## the gas-phase ion-pair formation e⁻ + MoH(CO)2 → MoH(CO)⁻ + CO⁺ + e⁻
PBE0-D3(BJ)//ωB97X-D3(BJ) results
remark: not checked against measurements; a ground state's spin is unsure
thermodynamic threshold energy at 0 K: 14.80 eV

## antipolar o-HfO₂ (Pbca) with 6.25% Mn cation substitution compensated by 3.12% vacancies on the O sublattice, cell and ions relaxed to zero stress, single Hf₃₀Mn₂O₆₂ SQS cell
r2SCAN meta-GGA results
remark: not checked against measurements
smallest pseudocubic lattice constant: 4.998 Å
intermediate pseudo-cubic cell parameter: 5.086 Å
largest of the three pseudocubic cell lengths: 5.227 Å